Calculated properties

Sc4Os2N (Fd-3m, No. 227) by r²SCAN => net spin moment 0.00 μ_B/atom
ordered W0.75Mo0.25Al2 (C222, No. 21) by r²SCAN => net spin moment 0.00 μ_B/atom
Ti3Cu2ZnGa6 (P4/mmm, No. 123) by r2SCAN+rVV10 => net spin moment 0.00 μ_B/atom
ordered Li4Mg1.5Zn1.5S5 (Pmm2, No. 25) by r²SCAN => net spin moment 0.00 μ_B/atom
Sr2FeTiO6 (P4/mmm, No. 123) by r2SCAN+U (remark: the magnetic order is undecided) => net spin moment 0.40 μ_B/atom
MgHg2Te3 (P3m1, No. 156) by r2SCAN+rVV10 => net spin moment 0.00 μ_B/atom
In2(TeO3)3 (P63/m, No. 176) by GGA-PBEsol => net spin moment 0.00 μ_B/atom
Tl2GeO3 (C2/c, No. 15) by HSEsol => net spin moment 0.00 μ_B/atom
LiAuO2 (C2/m, No. 12) by r²SCAN => net spin moment 0.00 μ_B/atom
BaZr5TlN (Pmmn, No. 59) by GGA-PBEsol => net spin moment 0.00 μ_B/atom
Mn3Os4Si (Im-3m, No. 229) by r²SCAN => net spin moment 1.13 μ_B/atom
Cs2NaScH6 (Fm-3m) by r2SCAN+rVV10 => net spin moment 0.00 μ_B/atom
Mg2CoN2 (Cmme, No. 67) by r2SCAN+rVV10 => net spin moment 0.00 μ_B/atom
calcium oxide (P4/mmm, No. 123) by r²SCAN => net spin moment 0.00 μ_B/atom
TiZn2Al (P4/mmm) by r²SCAN => net spin moment 0.00 μ_B/atom
LiMoN2 (P63/mmc, No. 194) by r²SCAN (remark: the magnetic order is undecided) => net spin moment 0.07 μ_B/atom